Computed values

hydroxylated α-cristobalite SiO2(101) (4.9 OH/nm², single silanols), etch step (*NH)(*O)2SiF + HF(g) + NH3(g) → (*NH)(*O)SiF2 + *OH + NH3(g) (HF breaking the Si-O back bond, with NH3 as the proton's relay; NH in place of one of the site's O neighbours), cell area 1.63 nm² by HSE06-D3(BJ)//r²SCAN+rVV10 with a ωB97M-V cluster correction (remark: r2SCAN+rVV10 missed its lab check on barriers; a barrierless path may exist; a better way to the gas may need less; a lower adsorbed state, with the proton already passed, may exist; the saddle may be that of another motion) -> overall energy barrier (largest increase from any state to a subsequent one, including desorption) 1.54 eV